compound & symmetry & case & method & distance from the K atom to its nearest neighbour, S (charge +1) [Å] \\
\hline
stibnite S$_3$Sb$_2$ & Pnma, orthorhombic & K interstitial defect ($\mathrm{K_{i}}$) & HSE06 hybrid DFT & 2.87 \\